{"compound": "(301)-oriented orthorhombic CsNbTeO6 surface", "space_group": "Imma, #74", "method": "DFT-r2SCAN", "remark": "may be polar", "γ_surf [J m-2]": 1.2}
{"compound": "(10-10)-oriented trigonal AlSiCN surface", "space_group": "P3m1, #156", "method": "DFT-r2SCAN", "remark": "may be polar", "γ_surf [J m-2]": 2.8}
{"compound": "(001)-oriented orthorhombic VZn surface", "space_group": "Cmme, #67", "method": "DFT-r2SCAN", "γ_surf [J m-2]": 1.3}
{"compound": "NaSc7Ta2C6Cl6", "space_group": "C2/m", "system": "(001) surface", "method": "DFT-r2SCAN", "γ_surf [J m-2]": 0.3}
{"compound": "(110)-oriented tetragonal FeRh surface", "space_group": "P4/nmm, #129", "method": "DFT-r2SCAN", "γ_surf [J m-2]": 2.2}
{"compound": "(100)-oriented tetragonal KBa2VO5 surface", "space_group": "I4/mcm, #140", "method": "DFT-r2SCAN", "γ_surf [J m-2]": 0.6}
{"compound": "(10-2)-oriented monoclinic CuAl3PN5 surface", "space_group": "P2_1, #4", "method": "r²SCAN+rVV10", "γ_surf [J m-2]": 2.1}
{"compound": "(100)-oriented monoclinic Al7Sb2Te8 surface", "space_group": "C2, #5", "method": "r²SCAN+rVV10", "remark": "perhaps lowered by a distortion", "γ_surf [J m-2]": 0.7}
{"compound": "Mn2FeN3", "space_group": "C2/c", "system": "(001) surface", "method": "DFT-r2SCAN", "γ_surf [J m-2]": 1.3}
{"compound": "(11-20)-oriented trigonal WMoTeSe3 surface", "space_group": "P3m1, #156", "method": "DFT-r2SCAN", "γ_surf [J m-2]": 1.4}
{"compound": "(100)-oriented monoclinic CuPd(HCO3)(NO3)3 surface", "space_group": "P2_1, #4", "method": "r²SCAN+U+rVV10", "γ_surf [J m-2]": 0.2}
{"compound": "HfZrO4", "space_group": "Pban", "system": "(100) surface", "method": "DFT-r2SCAN", "γ_surf [J m-2]": 1.4}
{"compound": "(11-23)-oriented hexagonal ScRhTe surface", "space_group": "P6_3mc, #186", "method": "DFT-r2SCAN", "remark": "may be polar", "γ_surf [J m-2]": 1.1}
{"compound": "(111)-oriented G-phase Ta6Ni16Ge7 surface", "system": "spin polarization neglected", "method": "DFT-r2SCAN", "γ_surf [J m-2]": 2.1}
{"compound": "(010)-oriented triclinic Mn2Fe7Si3 surface", "space_group": "P-1, #2", "method": "DFT-r2SCAN", "γ_surf [J m-2]": 1.7}
{"compound": "(010)-oriented orthorhombic Na2Ge2O5 surface", "space_group": "Pbca, #61", "method": "DFT-r2SCAN", "γ_surf [J m-2]": 0.6}
{"compound": "(21-1)-oriented monoclinic ordered YGe0.5Si0.5 surface", "space_group": "P2_1/m, #11", "method": "DFT-r2SCAN", "γ_surf [J m-2]": 1.1}
{"compound": "(01-18)-oriented rhombohedral SrCa2CdO4 surface", "space_group": "R-3m, #166", "method": "DFT-r2SCAN", "γ_surf [J m-2]": 0.7}
{"compound": "(110)-oriented orthorhombic Na3SbO surface", "space_group": "Cmc2_1, #36", "method": "r²SCAN+rVV10", "γ_surf [J m-2]": 0.5}
{"compound": "(311)-oriented cubic HgSc2Se4 surface", "space_group": "Fd-3m, #227", "method": "DFT-r2SCAN", "γ_surf [J m-2]": 0.5}
{"compound": "(0001)-oriented trigonal LiCaYMg3N4 surface", "space_group": "P3m1, #156", "method": "r²SCAN+rVV10", "remark": "may be polar", "γ_surf [J m-2]": 1.1}
{"compound": "(10-1)-oriented monoclinic BaCaAgIO6 surface", "space_group": "Pc, #7", "method": "DFT-r2SCAN", "remark": "perhaps lowered by a distortion", "γ_surf [J m-2]": 0.7}
{"compound": "(001)-oriented tetragonal Ba4As2Te surface", "space_group": "I-42d, #122", "method": "DFT-r2SCAN", "γ_surf [J m-2]": 0.6}
{"compound": "TiSeS", "space_group": "P-3m1", "system": "(0001) surface", "method": "r²SCAN+rVV10", "γ_surf [J m-2]": 0.2}
{"compound": "(0001)-oriented trigonal Sc4TiGe3 surface", "space_group": "P-31m, #162", "method": "DFT-r2SCAN", "γ_surf [J m-2]": 1.4}
{"compound": "(10-11)-oriented rhombohedral WB2 surface", "space_group": "R-3m, #166", "method": "DFT-r2SCAN", "γ_surf [J m-2]": 2.9}
{"compound": "(100)-oriented orthorhombic CsVO2Cl2 surface", "space_group": "Pnma, #62", "method": "r²SCAN+rVV10", "γ_surf [J m-2]": 0.2}
{"compound": "(10-1)-oriented monoclinic Ta6S surface", "space_group": "C2/c, #15", "method": "DFT-r2SCAN", "γ_surf [J m-2]": 2.2}
{"compound": "(0001)-oriented rhombohedral TlZr2AsSe2 surface", "space_group": "R3m, #160", "method": "r²SCAN+rVV10", "γ_surf [J m-2]": 0.4}
{"compound": "(041)-oriented orthorhombic KMg4P3 surface", "space_group": "Cmcm, #63", "method": "DFT-r2SCAN", "γ_surf [J m-2]": 0.6}
{"compound": "(12-32)-oriented rhombohedral Ba2Pt3Ag8Cd6 surface", "space_group": "R-3m, #166", "method": "DFT-r2SCAN", "γ_surf [J m-2]": 0.8}
{"compound": "(111)-oriented cubic Cu2TiO3 surface", "space_group": "Fd-3m, #227", "method": "DFT-r2SCAN", "γ_surf [J m-2]": 0.7}